At the PBEsol level, elpasolite-type Cs2AgInF6 (+3% [001] uniaxial strain) shows a CBM effective mass of 0.43 m_0.